With r²SCAN+rVV10, we obtain for the rhombohedral B14As3P11 (0001) surface (space group R3m) (remark: may be polar) a surface energy per unit area of 2.6 J/m^2.
Calculations on the orthorhombic TaPt (100) surface (space group Pmma) with PBEsol yield a surface energy per unit area of 2.5 J/m^2.
With r2SCAN, we obtain for the B19 NbPt (100) surface a surface energy per unit area of 2.3 J/m^2.
With r2SCAN, we obtain for the orthorhombic ordered Ta1.5Nb0.5Si (010) surface (space group Fmm2) a surface energy per unit area of 3.0 J/m^2.
Calculations on the orthorhombic AcGaO3 (121) surface (space group Imma) with r2SCAN yield a surface energy per unit area of 1.3 J/m^2.
With r2SCAN, we obtain for the (10-1) surface of Li4NiHfO6 (space group C2) (no spin) a surface energy per unit area of 1.1 J/m^2.
With r²SCAN+rVV10, we obtain for the orthorhombic NaBa4AgAs2Te2 (032) surface (space group Pmmn) a surface energy per unit area of 0.6 J/m^2.
Calculations on the (001) surface of Bi2CuO4 (space group P4/ncc) with r2SCAN yield a surface energy per unit area of 0.5 J/m^2.
With r2SCAN, we obtain for the rhombohedral SrCaBiTaO6 (11-20) surface (space group R3) a surface energy per unit area of 1.0 J/m^2.
With r2SCAN, we obtain for the tetragonal Ba4AgCu3S4F4 (111) surface (space group P-42m) a surface energy per unit area of 0.5 J/m^2.
With r2SCAN, we obtain for the trigonal ordered Sc0.1Al0.9N (11-22) surface (space group P3m1) (remark: may be polar) a surface energy per unit area of 2.6 J/m^2.
Calculations on the beta-molybdic anhydride (10-2) surface (space group P2_1/c) with r2SCAN yield a surface energy per unit area of 0.3 J/m^2.
Calculations on the orthorhombic Zr2Si3 (112) surface (space group Pmma) with r2SCAN yield a surface energy per unit area of 1.6 J/m^2.
With r2SCAN, we obtain for the tetragonal Ti3Cu4Sn4 (211) surface (space group I-42m) (remark: may be polar) a surface energy per unit area of 1.4 J/m^2.
With r2SCAN, we obtain for the hexagonal HgScHf2N2 (10-11) surface (space group P6_3/mmc) a surface energy per unit area of 1.8 J/m^2.
Calculations on the cubic MnAs2 (302) surface (space group Pa-3) with r2SCAN (remark: perhaps lowered by a distortion) yield a surface energy per unit area of 0.9 J/m^2.
With r²SCAN+rVV10, we obtain for the orthorhombic Cs2AgAsTe4 (131) surface (space group Fddd) a surface energy per unit area of 0.2 J/m^2.
Calculations on the tetragonal SmFe2Si2 (105) surface (space group I4/mmm) with r2SCAN yield a surface energy per unit area of 1.8 J/m^2.
With r2SCAN, we obtain for the orthorhombic Ti4AgGa7Al4 (112) surface (space group Pmmm) a surface energy per unit area of 1.5 J/m^2.
Calculations on the tetragonal Ti2FeZn2 (001) surface (space group I4/mmm) with r2SCAN yield a surface energy per unit area of 1.3 J/m^2.
With r2SCAN, we obtain for the tetragonal Ba3SnO5 (001) surface (space group P4/mmm) a surface energy per unit area of 0.5 J/m^2.
With r2SCAN, we obtain for the orthorhombic BaCuScS3 (011) surface (space group Cmcm) a surface energy per unit area of 0.6 J/m^2.
With r²SCAN+rVV10, we obtain for the α-lithium metagallate (10-14) surface (space group R-3m) a surface energy per unit area of 1.1 J/m^2.
With r2SCAN, we obtain for the hexagonal Be3TaN3 (10-13) surface (space group P-6m2) (remark: may be polar) a surface energy per unit area of 2.4 J/m^2.
With r2SCAN, we obtain for the monoclinic Sr3LaZr4AsO11 (010) surface (space group P2_1) a surface energy per unit area of 1.3 J/m^2.
Calculations on the cubic IrGa (110) surface (space group P2_13) with r2SCAN yield a surface energy per unit area of 1.9 J/m^2.
Calculations on the (10-2) surface of Mg3Sc4O9 (space group C2/m) with PBEsol yield a surface energy per unit area of 1.4 J/m^2.
Calculations on the orthorhombic Ti3NbGaGe7 (113) surface (space group Pmm2) with r2SCAN yield a surface energy per unit area of 1.2 J/m^2.
With r2SCAN, we obtain for the (10-10) surface of ScRe3Al8 (space group P6/mmm) a surface energy per unit area of 1.4 J/m^2.
Calculations on the triclinic LiScHf4Zr15O39 (011) surface (space group P1) with r2SCAN yield a surface energy per unit area of 1.3 J/m^2.
With r2SCAN, we obtain for the hexagonal HfNi6Si4 (30-31) surface (space group P-6m2) (no spin) a surface energy per unit area of 2.0 J/m^2.
With r²SCAN+rVV10, we obtain for the triclinic Sr16Ge3As2Te7 (01-1) surface (space group P1) a surface energy per unit area of 0.7 J/m^2.